chromium(III) tetraphosphate (Cr2P4O13) in #14, at T = 600 K | r2SCAN+U | lattice thermal conductivity: 1.9 W/(m K) | isotopically pure lattice thermal conductivity: 1.9 W/(m K) | lattice thermal conductivity in 100 nm grains: 1.7 W/(m K) | lattice thermal diffusivity: 0.64 mm²/s | isochoric heat capacity: 2.93 MJ/(m³ K) | heat capacity weighted anharmonic linewidth percent of frequency: 3.9
RbGdS2 in #166, at T = 600 K | r2SCAN+rVV10 | lattice thermal conductivity (a): 2.3 W/(m K) | lattice thermal conductivity (b): 2.3 W/(m K) | lattice thermal conductivity (c): 1.4 W/(m K)
pyrochlore dysprosium ruthenate, at T = 600 K | r2SCAN meta-GGA | lattice thermal conductivity: 2.2 W/(m K) | isotopically pure lattice thermal conductivity: 2.2 W/(m K) | lattice thermal conductivity in 100 nm grains: 1.7 W/(m K) | lattice thermal diffusivity: 0.67 mm²/s | isochoric heat capacity: 3.26 MJ/(m³ K) | heat capacity weighted anharmonic linewidth percent of frequency: 6.3
pyrite-type MgSe2 in Pa-3, at 300 K | r2SCAN meta-GGA | lattice thermal conductivity: 6.4 W/(m K) | isotopically pure lattice thermal conductivity: 6.9 W/(m K) | lattice thermal conductivity in 100 nm grains: 4.5 W/(m K) | lattice thermal diffusivity: 3.7 mm²/s | isochoric heat capacity: 1.72 MJ/(m³ K) | heat capacity weighted anharmonic linewidth percent of frequency: 1.3
BaSr11Al4O16F4 in #89, at T = 300 K | r2SCAN meta-GGA | lattice thermal conductivity (a): 1.7 W/(m K) | lattice thermal conductivity (b): 1.7 W/(m K) | lattice thermal conductivity (c): 1.4 W/(m K)
Sr6ScCr(BO3)6 in #148, at T = 600 K | r2SCAN+U | lattice thermal conductivity: 1.6 W/(m K) | isotopically pure lattice thermal conductivity: 1.6 W/(m K) | lattice thermal conductivity in 100 nm grains: 1.4 W/(m K) | lattice thermal diffusivity: 0.53 mm²/s | isochoric heat capacity: 3.00 MJ/(m³ K) | heat capacity weighted anharmonic linewidth percent of frequency: 4.3
RbVCl3 in P63/mmc, at 300 K | r2SCAN+U+rVV10 | lattice thermal conductivity (a): 0.46 W/(m K) | lattice thermal conductivity (b): 0.46 W/(m K) | lattice thermal conductivity (c): 2.9 W/(m K)
Sr2CaBiN in #123, at T = 600 K | r2SCAN+rVV10 | lattice thermal conductivity (a): 1.6 W/(m K) | lattice thermal conductivity (b): 1.6 W/(m K) | lattice thermal conductivity (c): 1.8 W/(m K)